HSE06 hybrid DFT predicts that CdS (space group P42/mnm) has a unit-cell parameter a of 7.157 Å, a unit-cell parameter c of 4.193 Å, a density of 4.468 g/cc and a mean nearest-neighbour distance of 2.522 Å. As measured, CdS (wurtzite, zincblende) has a density of 4.82 g/cm³ (300 K).
r2SCAN meta-GGA gives AlN a bulk modulus B of 212 GPa. Measurements on it find a bulk modulus of 210 GPa (wurtzite, 300 K, adiabatic, derived from single-crystal stiffnesses).
HISS predicts that tetragonal PbIn (space group P4/mmm, No. 123) (remark: without LO-TO splitting) has a top zone-centre optical mode of 94 cm⁻¹.
DFT (PBEsol) gives rhombohedral Ca<sub>8</sub>BaP<sub>6</sub> (space group R-3, No. 148) a highest zone-center phonon frequency of the computed cell of 283.3 cm⁻¹ and a directionally averaged hole effective mass (harmonic mean) of 0.630 m0.
HSE06 hybrid DFT predicts that monoclinic Zn<sub>3</sub>Hg<sub>3</sub>Se<sub>4</sub>Te<sub>2</sub> (space group Cm, No. 8) (under 1 GPa) has a theoretical electronic band gap of 0.8 eV.
HISS+SOC gives rhombohedral SnCaSc<sub>2</sub>O<sub>6</sub> (space group R3, No. 146) a theoretical electronic band gap of 6.3 eV.
rSCAN gives hexagonal Ru<sub>2</sub>Re (space group P6<sub>3</sub>/mmc, No. 194) a N(E) within ~0.2 eV of E<sub>F</sub> of 0.723 states/eV per atom.
r2SCAN meta-GGA gives monoclinic ordered Cs<sub>0.5</sub>K<sub>1.5</sub>ZnSe<sub>2</sub> (space group Cm, No. 8) an average volume per atom of 31 Å3/atom.
DFT (PBEsol) gives hexagonal Al<sub>3</sub>CuSc<sub>3</sub>Ge<sub>2</sub> (space group P-62m, No. 189) (remark: without LO-TO splitting) a top zone-centre optical mode of 349 cm⁻¹.
DFT (PBEsol) gives orthorhombic ordered Ga<sub>0.25</sub>Al<sub>0.75</sub>Sb<sub>0.75</sub>As<sub>0.25</sub> (space group Pmm2, No. 25) ((100)-plane biaxial strain: -0.75%) a theoretical lowest direct bandgap of 0.532 eV.
DFT-LDA gives tetragonal Mg<sub>4</sub>LaGe<sub>3</sub> (space group P4/mmm, No. 123) a N(E) within ~0.2 eV of E<sub>F</sub> of 0.332 states/eV per atom.
DFT-LDA gives hexagonal BP (space group P-6m2, No. 187) (uniaxial strain ε = -1% along [1-100]) a lowest zone-centre optic mode frequency (negative when imaginary) of 40.40 cm⁻¹.
r2SCAN meta-GGA predicts that tetragonal MgCaSe<sub>2</sub> (space group P4/mmm, No. 123) ((100)-plane biaxial strain: -1.5%) has a strain energy per atom of 4.254 meV/atom and a mean biaxial stress (tension positive) of -1.922 GPa.
HSE06 hybrid DFT predicts that trigonal ZnSiN<sub>2</sub> (space group P3m1, No. 156) (uniaxial strain ε = +0.75% along [11-20]) has a theoretical electronic band gap of 2.0 eV.
DFT (PBEsol) predicts that orthorhombic Pt<sub>4</sub>VMnTa<sub>2</sub> (space group Cmmm, No. 65) has a N(E) within ~0.2 eV of E<sub>F</sub> of 0.640 states/eV per atom, a degree of spin polarisation around E<sub>F</sub> of 9.77 % and a largest atomic spin magnetic moment of 2.706 μ_B.
r2SCAN meta-GGA gives SrCa2S3 (space group P-3m1) a density of 2.965 g/cc, a mean nearest-neighbour distance of 2.892 Å, a unit-cell parameter a of 4.114 Å, a unit-cell parameter c of 10.09 Å and an average nearest-neighbor distance at the 6-coordinate S site of 2.910 Å.